First-principles data

| Crystal | Space group | Method | Result |
|---|---|---|---|
| Al2Te2BrCl | Cm | r2SCAN+rVV10 | single-crystal elastic constant C11 27.3 GPa; single-crystal elastic constant C12 3.4 GPa; single-crystal elastic constant C13 8.7 GPa; single-crystal elastic constant C22 57.9 GPa; single-crystal elastic constant C23 4.3 GPa; single-crystal elastic constant C33 16.5 GPa |
| As2C2MnTi3 | P3m1, trigonal | r²SCAN | enthalpy of formation -0.79 eV per atom |